First-principles data

ScAlSb2 (P4/mmm) was studied in PBEsol, where its bulk elastic modulus equals 67 GPa.

CoNiAl2 (#6) was studied in PET-OMat-S (machine-learned potential), where its bulk elastic modulus equals 144 GPa.